Computed values

1. CuAl2-type FeGe₂, Ge-site Sn, 1/16 substitution: HSE06 hybrid DFT (remark: doubtful: it includes the strain energy of another functional's geometry) substitution energy E_sub 0.2 eV